Computed values

Calculations on the 102 O atoms in amorphous oxide with a metal composition of In:Ga:Zn = 3:2:1 (defect-free, melt-quenched sample 8) with r2SCAN with semicore states (remark: such values missed their lab check; a learned potential made the glass) yield a mean size of the quadrupole coupling C_Q of ¹⁷O (over all) of 3.71 MHz, a mean size of the quadrupole coupling C_Q of ¹⁷O (over the 51 bonded to 3 metals) of 4.85 MHz and a mean size of the quadrupole coupling C_Q of ¹⁷O (over the 51 bonded to 4 metals) of 2.58 MHz.
Calculations on the 90 O atoms in amorphous InZnO_x (In/Zn = 1/1) (defect-free, melt-quenched sample 5) with r2SCAN with semicore states (remark: such values missed their lab check; a learned potential made the glass) yield a mean size of the quadrupole coupling C_Q of ¹⁷O (over all) of 2.74 MHz, a mean size of the quadrupole coupling C_Q of ¹⁷O (over the 16 bonded to 3 metals) of 4.16 MHz, a mean size of the quadrupole coupling C_Q of ¹⁷O (over the 71 bonded to 4 metals) of 2.46 MHz and a mean size of the quadrupole coupling C_Q of ¹⁷O (over the 3 bonded to 5 metals) of 1.57 MHz.
Calculations on the 84 O atoms in amorphous oxide with a metal composition of In:Ga:Zn = 1:3:6 (defect-free, melt-quenched sample 6) with r2SCAN with semicore states (remark: such values missed their lab check; a learned potential made the glass) yield a mean size of the quadrupole coupling C_Q of ¹⁷O (over all) of 3.57 MHz, a mean size of the quadrupole coupling C_Q of ¹⁷O (over the 38 bonded to 3 metals) of 4.64 MHz and a mean size of the quadrupole coupling C_Q of ¹⁷O (over the 46 bonded to 4 metals) of 2.69 MHz.
With r2SCAN with semicore states, we obtain for amorphous InGaO_x (In/Ga = 1/5) (defectless) (remark: such values missed their lab check; a learned potential made the glass) a mean size of the quadrupole coupling C_Q of ¹⁷O (mean over 8 quenched samples) of 4.94 MHz, a mean size of the quadrupole coupling C_Q of ¹⁷O (lowest of 8 quenched samples) of 4.79 MHz, a mean size of the quadrupole coupling C_Q of ¹⁷O (highest of 8 quenched samples) of 5.25 MHz, a scatter (1σ) of the mean size of the quadrupole coupling C_Q of ¹⁷O (over 8 quenched samples) of 0.18 MHz, a mean size of the quadrupole coupling C_Q of ⁷¹Ga (mean over 8 quenched samples) of 18.3 MHz and a mean size of the quadrupole coupling C_Q of ⁷¹Ga (lowest of 8 quenched samples) of 17.1 MHz.
With r2SCAN with semicore states, we obtain for amorphous InGaO_x (In/Ga = 2/1) (defectless) (remark: such values missed their lab check; a learned potential made the glass) a mean size of the quadrupole coupling C_Q of ¹⁷O (mean over 8 quenched samples) of 3.56 MHz, a mean size of the quadrupole coupling C_Q of ¹⁷O (lowest of 8 quenched samples) of 3.38 MHz, a mean size of the quadrupole coupling C_Q of ¹⁷O (highest of 8 quenched samples) of 3.90 MHz, a scatter (1σ) of the mean size of the quadrupole coupling C_Q of ¹⁷O (over 8 quenched samples) of 0.20 MHz, a mean size of the quadrupole coupling C_Q of ⁷¹Ga (mean over 8 quenched samples) of 19.1 MHz and a mean size of the quadrupole coupling C_Q of ⁷¹Ga (lowest of 8 quenched samples) of 16.2 MHz.